Simulation summary

[hybrid DFT (HSE06)] Pb2CdSSe2 (I4mm), +0.8% biaxial strain in the (001) plane: calculated band gap = 0.55 eV
[DFT (r2SCAN)] Sc4Mn2Fe2Si3Ge (Pm), (010)-plane biaxial strain: -1.5%: calculated band gap = 0.00 eV
[LDA+U] NiZrO3 (R-3): calculated band gap = 2.93 eV
[PBEsol+DMFT] TiMn2Fe5 (I4/mmm), pressurized to 10 GPa: calculated band gap = 0.00 eV